Simulation summary

Q: What does HSE06 give for P on Ge's site in Ge4Se3S (P-1) (an ordered alloy, on the 2i site with 1 S + 2 Se neighbours at a mean 2.53 Å)?
A: The minimum P–S interatomic distance in charge state +1 is 2.14 Å, the distance of the P atom from the lattice site, charge +1 is 0.37 Å, the minimum P–Se interatomic distance in charge state -1 is 2.30 Å and the distance of the P atom from the lattice site, charge -1 is 0.83 Å.